[PBEsol] zinc blende AlN co-doped with 33.3% Zn and 16.7% V on the cation sites, zero stress, one Al24Zn16V8N48 special quasirandom structure (SQS) (remark: not checked against measurements): unit-cell edge length a = 4.447 Å
[r2SCAN-D4//PBE0-D3(BJ)] gas-phase reaction ZrCl4 + H2S → ZrCl3(SH) + HCl (remark: not checked against measurements; the saddle lies below the separated products; the barrier from the reactants' complex may be much higher): ΔH‡ (298 K), one step, relative to separated reactants = 49.1 kJ mol⁻¹
[HSE06] interstitial H near the interface of pseudomorphic Si0.75Ge0.25 on Si(001), 4.1 Å into Si, measured from interface 1, 2 Si bonds (q = +1), 1 Si bonds (q = -1) (remark: one site in one model; this method missed its lab check): one third of the trace of the 29Si hyperfine tensor A, atom with the most spin, charge state 0 = -110.5 MHz
[PBEsol on r2SCAN+rVV10 geometries] freestanding (001)-oriented monoclinic ZrO2 (P21/c) thin film with a thickness of 2 cation layers, 2 H2O adsorbed on each surface per 27 Å² cell (remark: not checked against measurements): energy measured from the monoclinic (P21/c) bulk and a reservoir of free H2O at 0 K = -113.5 meV per cation